DFT results

[vdW-DF-C09] In2Al2P3Sb in Pmm2: conduction-band effective mass = 0.11 m0
[MS2] As1 Ga2 In2 P2 Sb1 in Pm: conduction-band effective mass = 0.07 m0
[TASK] Br3 K2 Na1 in Immm: conduction-band effective mass = 0.44 m0
[r2SCAN+D4] Bi3 Mg4 Rb1 in P4/mmm: conduction-band effective mass = 0.37 m0
[GGA-PBEsol] Ca2AlNbO6 in Fm-3m: conduction-band effective mass = 0.79 m0
[r2SCAN+D3(BJ)] HfSnSSe3 in Cm (remark: doubtful): conduction-band effective mass = 0.41 m0
[GGA-PBEsol] K2Cd2SSe2 in C2/m: conduction-band effective mass = 0.19 m0
[MS2] Al1 Au1 Zr1 in F-43m: conduction-band effective mass = 0.30 m0
[r2SCAN meta-GGA] MgCdZnTeO6 in R3: conduction-band effective mass = 0.29 m0
[SOGGA] CuIrSiS4 in Imma: conduction-band effective mass = 0.40 m0
[HSE06 hybrid DFT] O8 Si3 Sn1 in P-4: conduction-band effective mass = 0.73 m0
[GGA-PBEsol] Cl3 In1 Tl1 in R3: conduction-band effective mass = 0.49 m0
[rev-vdW-DF2] In2 S4 Sr1 in I422: conduction-band effective mass = 0.27 m0
[optPBE-vdW] Al3 As3 Ga1 Sb1 in R3m: conduction-band effective mass = 0.07 m0
[MGGAC] Be2 Hg1 Te4 Zn1 in P3m1: conduction-band effective mass = 0.52 m0
[optB88-vdW] I3 K2 Na1 in P-3m1: conduction-band effective mass = 0.31 m0